Within DFT (PBEsol), silver at the copper position in L10 CuAu (6.25% Ag) is found to have a density of states within about 0.4 eV of the Fermi energy of 0.292 states/eV per atom.